Calculated properties

NaIF6 in Fm-3m by r2SCAN meta-GGA → formation energy -1.96 eV per atom
Hf<sub>3</sub>C<sub>2</sub>N in P-3m1, trigonal by r2SCAN meta-GGA → formation energy -1.42 eV per atom
HoMnFeCP in C2/m, monoclinic by r2SCAN meta-GGA → formation energy -0.67 eV per atom
copper monoselenide (CuSe) in F-43m, cubic by r2SCAN+rVV10 → formation energy -0.17 eV per atom; vs lab value: CuSe (α, P63/mmc): formation enthalpy -39.5 kJ/mol (298.15 K, direct synthesis calorimetry)